Compound; Symmetry; Functional; V/N [Å³ per atom]
SrGa2Se2Te2; Cccm; r²SCAN; 30.7
BaMg3O4; Pm-3m; vdW-DF2; 14.7
YCu4Ag; F-43m; LDA; 13.8
Sc2SbS; P-6m2; r²SCAN; 22.0